DFT results

DFT-r2SCAN gives V2WMo (space group #225) a root-mean-square Fermi velocity of 6.80 10⁵ m/s, a plasma frequency along a of 7.74 eV, a plasma frequency along b of 7.74 eV and a plasma frequency along c of 7.74 eV.
DFT-r2SCAN predicts that Er5Pt2Tl4 (space group #55) has a volume of 24 Å³ per atom.
DFT-r2SCAN predicts that CrMnP2 (space group #26) has a formation energy of -0.5 eV per atom.
DFT-r2SCAN gives Ba2YInSe5 (space group #36) an electronic permittivity of 6.10.
G0W0 from r²SCAN, with spin-orbit coupling where it matters, at 300 K predicts that BiGaTe (space group Pnma) has a density-of-states mass of the electrons by G0W0 of 0.37 mₑ.
r²SCAN+rVV10 gives Rh3P2 (space group #115) a volume of 14 Å³ per atom.
r²SCAN+rVV10 predicts that the (20-1) Cu2Al2TeSe3 surface (space group #5) has a surface energy of 0.6 J/m².
DFT-r2SCAN gives Fe4Al3Si (space group P4/mmm) a largest atomic moment of 2.56 μB, a magnetisation of 0.00 T, a size of the spin polarisation at Fermi level of 0.00 % and a lead of parallel spins over the best other order of -28 meV per magnetic atom.